First-principles data

| compound | space group | system | theory | linear-elastic shear modulus [GPa] |
|---|---|---|---|---|
| AuAl2 | Fm-3m | fluorite-type structure, in shear on (111) along [11-2], other stresses relaxed | r2SCAN meta-GGA | 34 |
| BeSe (beryllium selenide) | F-43m | pure shear stress on the (111) plane in the [1-10] direction | r2SCAN meta-GGA | 47 |
| Co | Fm-3m | in shear on (111) along [-1-12], other stresses relaxed | DFT (PBEsol) | 91 |
| Ru (ruthenium metal) | Fm-3m | pure shear stress on the (111) plane in the [-1-12] direction | r2SCAN meta-GGA | 153 |
| GaP (gallium(III) phosphide) | F-43m | pure shear stress on the (111) plane in the [-1-12] direction | r2SCAN meta-GGA | 48 |
| KTaO3 | Pm-3m | cubic perovskite structure, in shear on (110) along [1-10], other stresses relaxed | r2SCAN meta-GGA | 192 |